Calculated properties

compound	space group	method	volume [Å³ per atom]
monoclinic ZnInGeN₃	Cc, #9	r²SCAN	12.7